Calculated properties

transition-state theory on rev-vdW-DF2//r²SCAN+rVV10 predicts that the reaction Ge-H* + MoF6 → Ge-F* + MoHF5 on 2×1-reconstructed Ge(100) with both atoms of each dimer terminated by one H apiece (surface cell area 1.28 nm², p = 10 Pa) (remark: this method missed its lab check on sticking probabilities; a higher saddle may lie on the way; an electron probably moves on adsorption; the path was followed in a higher electronic state) has a log10(net TOF / s⁻¹) at 150 °C, without competing reactions of -5.7, a log10(net TOF / s⁻¹) at 250 °C, without competing reactions of -4.3, a log10(net TOF / s⁻¹) at 350 °C, without competing reactions of -3.5 and a log10(net TOF / s⁻¹) at 450 °C, without competing reactions of -2.9.
transition-state theory on r²SCAN+rVV10 predicts that the reaction MoO2Cl2 → MoO2Cl* + Cl* at a full inhibitor layer of butyltrihydroxysilane (bound by Si(nBu)(OH)3 → SiC4H11O3* + ½ H2; 5.2 per nm²) on bare Mo(110) surface (surface cell area 1.54 nm², p = 10 Pa) (remark: not checked against measurements; from a constrained structure, not a true saddle; includes a rearrangement of the surface; the adsorbed precursor is ionized, so this holds only at about one per cell; the inhibitors move aside, over an unknown barrier; the product can fall back, so it assumes a further step that takes 1 s; the reference layer relaxed to a lower form; the top may be a constrained point on the way into the layer; with estimated vibrations) has a log10(net TOF / s⁻¹) at 250 °C, without competing reactions of -21.2, a log10(net TOF / s⁻¹) at 400 °C, without competing reactions of -19.7 and a log10(net TOF / s⁻¹) at 550 °C, without competing reactions of -18.7.
transition-state theory on rev-vdW-DF2//r²SCAN+rVV10 predicts that the reaction C8H17S* + H* → OctSH at a full inhibitor layer of 1-octanethiol (bound by OctSH + OH* → C8H17S* + H2O; 4.2 per nm²) on a-HfO$_{2}$ slab with 6.7 surface OH per nm² (simulation cell cross-section 1.19 nm²) (remark: r2SCAN+rVV10 missed its lab check on layers' densities and losses; one patch of a glass that a learned potential made; the loss may only thin the layer) has a log10(net TOF / s⁻¹) at 150 °C, without competing reactions of 4.5, a log10(net TOF / s⁻¹) at 250 °C, without competing reactions of 7.5, a log10(net TOF / s⁻¹) at 350 °C, without competing reactions of 9.2 and a log10(net TOF / s⁻¹) at 450 °C, without competing reactions of 10.0.
transition-state theory on rev-vdW-DF2//r²SCAN+rVV10 gives the reaction Ru(EtCp)2 → C14H17Ru* + H* (by C-H scission; Ru(EtCp)2 = bis(ethylcyclopentadienyl)ruthenium) at a full inhibitor layer of octylphosphonic acid (bound by OctPO3H2 → PC8H18O3* + ½ H2; 5.4 per nm²), less one molecule per cell, on bare Cu(111) (1.48 nm² cell, gas at 10 Pa) (remark: not checked against measurements; from a constrained structure, not a true saddle; the final products' energy is unknown; the inhibitors move aside, over an unknown barrier; the reference layer relaxed to a lower form; with estimated vibrations) a log10(net TOF / s⁻¹) at 150 °C, without competing reactions of -40.4, a log10(net TOF / s⁻¹) at 250 °C, without competing reactions of -32.8 and a log10(net TOF / s⁻¹) at 350 °C, without competing reactions of -27.6.
transition-state theory on HSE06-D3(BJ)//r²SCAN+rVV10 predicts that the reaction C5H13O3Si* + H2O → C5H14O3Si + OH* at a full inhibitor layer of trimethoxy(propyl)silane (bound by Si(nPr)(OMe)3 + H* → SiC5H13O2* + CH4O; 2.0 per nm²) on amorphous WO$_{3}$, OH coverage 4.1 nm⁻² (native WOx model) (surface cell area 1.46 nm², p = 10 Pa) (remark: r2SCAN+rVV10 missed its lab check on layers' densities and losses; a higher saddle may lie on the way; one patch of a glass that a learned potential made; with estimated vibrations) has a log10(net TOF / s⁻¹) at 150 °C, without competing reactions of -14.8, a log10(net TOF / s⁻¹) at 250 °C, without competing reactions of -11.9, a log10(net TOF / s⁻¹) at 350 °C, without competing reactions of -10.0 and a log10(net TOF / s⁻¹) at 450 °C, without competing reactions of -8.5.
transition-state theory on optB88-vdW//r²SCAN+rVV10 predicts that the reaction Hf(MeCp)2Me(OMe) → Hf(MeCp)2(OMe)* + Me* (opening one of the surface's Si-Si bonds; Hf(MeCp)2Me(OMe) = methoxo(methyl)bis(methylcyclopentadienyl)hafnium) on 2×1-reconstructed Si(100) with both atoms of each dimer terminated by one H apiece (surface cell area 1.18 nm², p = 10 Pa) (remark: r2SCAN+rVV10 missed its lab check on sticking probabilities; from a constrained structure, not a true saddle; the product can fall back, so it assumes a further step that takes 1 s; with estimated vibrations) has a log10(net TOF / s⁻¹) at 150 °C, without competing reactions of -10.4, a log10(net TOF / s⁻¹) at 250 °C, without competing reactions of -9.2, a log10(net TOF / s⁻¹) at 350 °C, without competing reactions of -10.0 and a log10(net TOF / s⁻¹) at 450 °C, without competing reactions of -10.9.
transition-state theory on ωB97M-V//r²SCAN+rVV10 gives the reaction Ru(PhEt)(Et-chd) → Ru(PhEt)* + Et-chd (Ru(PhEt)(Et-chd) = (1-ethyl-1,4-cyclohexadiene)(ethylbenzene)ruthenium) on amorphous Si$_{3}$N$_{4}$ functionalized with fluorine at 4.3 atoms/nm² and NH at 4.3 groups/nm² (surface cell area 1.16 nm², p = 10 Pa) (remark: r2SCAN+rVV10 missed its lab check on sticking probabilities; a higher saddle may lie on the way; a lower path may exist; an approximate top, which may be no true saddle; crowded by its periodic images; its edge-sharing tetrahedra may be unusually reactive; one patch of a glass that a learned potential made; the slab has a lower form) a log10(net TOF / s⁻¹) at 150 °C, without competing reactions of -13.5, a log10(net TOF / s⁻¹) at 250 °C, without competing reactions of -11.0, a log10(net TOF / s⁻¹) at 350 °C, without competing reactions of -9.4 and a log10(net TOF / s⁻¹) at 450 °C, without competing reactions of -8.1.
transition-state theory on r²SCAN+rVV10 gives the reaction Ru(EtCp)* + H2 → RuH(EtCp)* + H* (with that H on an atom that held the fragment) on amorphous MoO3 with 4.1 OH per nm² (a model of molybdenum's native oxide), carrying the product of O-H* + Ru(EtCp)(NC4H4) → O-Ru(EtCp)* + pyrrole (surface cell area 1.46 nm², p = 10 Pa) (remark: not checked against measurements; from a constrained structure, not a true saddle; one patch of a glass that a learned potential made; the precursor's own reaction is doubtful; the product can fall back, so it assumes a further step that takes 1 s; with estimated vibrations) a log10(net TOF / s⁻¹) at 150 °C, without competing reactions of -7.8, a log10(net TOF / s⁻¹) at 250 °C, without competing reactions of -8.3, a log10(net TOF / s⁻¹) at 350 °C, without competing reactions of -8.6 and a log10(net TOF / s⁻¹) at 450 °C, without competing reactions of -8.9.
transition-state theory on optB88-vdW//r²SCAN+rVV10 predicts that the reaction Si-H* + MoCl5 → Si-Cl* + MoHCl4 on 4H-SiC(0001) slab with every top-layer silicon atom terminated by one hydrogen atom (surface cell area 0.98 nm², p = 10 Pa) (remark: r2SCAN+rVV10 missed its lab check on sticking probabilities; on the hexagonally stacked one of this polytype's two terraces) has a log10(net TOF / s⁻¹) at 150 °C, without competing reactions of -12.3, a log10(net TOF / s⁻¹) at 250 °C, without competing reactions of -10.1, a log10(net TOF / s⁻¹) at 350 °C, without competing reactions of -8.6 and a log10(net TOF / s⁻¹) at 450 °C, without competing reactions of -7.5.
transition-state theory on optB88-vdW//r²SCAN+rVV10 gives the reaction imidazole → N2C3H3* + H* (by N-H scission) on bare Ru(0001) surface (surface cell area 1.01 nm², p = 10 Pa) (remark: r2SCAN+rVV10 missed its lab check on sticking probabilities; assumes that the H is carried off; with estimated vibrations) a log10(net TOF / s⁻¹) at 150 °C, without competing reactions of 4.5, a log10(net TOF / s⁻¹) at 250 °C, without competing reactions of 4.4, a log10(net TOF / s⁻¹) at 350 °C, without competing reactions of 4.4 and a log10(net TOF / s⁻¹) at 450 °C, without competing reactions of 4.3.
transition-state theory on rev-vdW-DF2//r²SCAN+rVV10 gives the reaction O-H* + RuCp2 → O-Ru(C5H5)* + CpH (RuCp2 = bis(cyclopentadienyl)ruthenium) on amorphous InGaZnO4 with 6.9 OH per nm² (1.16 nm² cell, gas at 10 Pa) (remark: this method missed its lab check on sticking probabilities; one patch of a glass that a learned potential made; the product can fall back, so it assumes a further step that takes 1 s; the slab has a lower form; with estimated vibrations) a log10(net TOF / s⁻¹) at 150 °C, without competing reactions of -16.7, a log10(net TOF / s⁻¹) at 250 °C, without competing reactions of -12.7, a log10(net TOF / s⁻¹) at 350 °C, without competing reactions of -9.9 and a log10(net TOF / s⁻¹) at 450 °C, without competing reactions of -8.1.
transition-state theory on r²SCAN+rVV10 predicts that the reaction Hf(NMe2)4 → Hf(NMe2)3* + NMe2* (Hf(NMe2)4 = tetrakis(dimethylamido)hafnium) at a full inhibitor layer of aniline (bound by aniline → C6H6N* + ½ H2; 3.5 per nm²), less one molecule per cell, on W(110), with half a layer of O in threefold hollows (2×1) (1.70 nm² cell, gas at 10 Pa) (remark: not checked against measurements; from a constrained structure, not a true saddle; the product can fall back, so it assumes a further step that takes 1 s; with estimated vibrations) has a log10(net TOF / s⁻¹) at 150 °C, without competing reactions of -15.5, a log10(net TOF / s⁻¹) at 250 °C, without competing reactions of -16.4 and a log10(net TOF / s⁻¹) at 350 °C, without competing reactions of -17.0.